First-principles data

| formula | symmetry | theory | free-carrier plasma frequency [eV] | v<sub>F</sub>,rms [×10⁵ m/s] | resistivity–mean free path product (ρλ) [×10⁻¹⁶ Ω m²] | smallest intraband plasma frequency [eV] | largest principal plasma frequency [eV] | ρλ product along the best axis [×10⁻¹⁶ Ω m²] |
|---|---|---|---|---|---|---|---|---|
| ZrTiGa2 | Pmmm | r2SCAN meta-GGA | 4.20 | 4.44 | 14.1 | 3.65 | 4.66 | 10.8 |
| WPd<sub>2</sub>Cu | R3m, rhombohedral | r2SCAN meta-GGA | 5.97 | 4.91 | 8.57 | 4.71 | 6.51 | 7.07 |